Calculations on Cs4PbU3S12 (Im-3m) with r2SCAN+rVV10 yield a ΔE(VB1–VB2) of 0.00 eV. Calculations on PdSi3P4 (I-42m) with DFT (r2SCAN) yield a ΔE(VB1–VB2) of 0.00 eV. Calculations on (C4H4N2)(C6H2O2F4) (P-1) with r2SCAN+rVV10 yield a ΔE(VB1–VB2) of 0.91 eV. With DFT (r2SCAN), we obtain for LuInF6 (Fm-3m) a ΔE(VB1–VB2) of 0.00 eV. With DFT (r2SCAN), we obtain for KSmP2S7 (P2_1/c) a ΔE(VB1–VB2) of 0.00 eV. With DFT (r2SCAN), we obtain for RbLiZnSe2 (I-4m2) a ΔE(VB1–VB2) of 0.00 eV. With r2SCAN+rVV10, we obtain for CsPbDyI6 (P312) a ΔE(VB1–VB2) of 0.30 eV. Calculations on BaNbO(IO3)5 (Cc) with DFT (r2SCAN) yield a ΔE(VB1–VB2) of 0.00 eV.